Computed values

r2SCAN+rVV10 predicts that the reaction CF3COOH → O2CCF3* + H* on a-Al₂O₃ (7.2 OH/nm²) (slab cell with a surface area of 1.11 nm²) (remark: one patch of a glass that a learned potential made; other bonds change too; the product is barely a minimum; the slab has a lower form) has a length of the new H-O bond in the product of 1.07 Å and a length of the new O-Al bond in the product of 1.89 Å.
DD-PBE0 on HSE06 geometries predicts that the manganese interstitial in Si (net charge +1, S = 2 spin state, roughly trigonal (C_3v)) has a net spin on all the Mn atoms of 3.43 electrons and a net spin on all the Si atoms of 0.57 electrons.